First-principles data

Crystal & Symmetry & Functional & Refractive index n$_{a}$ at 589 nm & n$_{b}$(589 nm) & Refractive index n in the crystallographic c direction at λ = 589 nm \\
\hline
Rb(H2)(SeH) & Pmc21 & r²SCAN+rVV10 shifted to the HSE06 gap & 1.68 & 1.79 & 1.78 \\
TlGaSb2O8 & Cmmm & r²SCAN shifted to the HSE06 gap & 2.10 & 2.06 & 2.15 \\